First-principles data

Formula	System	Method	Remark	Quadrupolar coupling constant of ⁹¹Zr [MHz]	Nuclear quadrupole coupling asymmetry η	Local spin population from Voronoi analysis [electrons]
m-zirconia	Ge_Zr-Mg_Zr associate, charge -1, spin 1/2, about C1 symmetry, nucleus: Zr with 7 O at 2.04 to 2.29 Å, 6.69 Å from the atom with the most spin	HSE	this charge is never the stable one	-24.6	0.14	0.000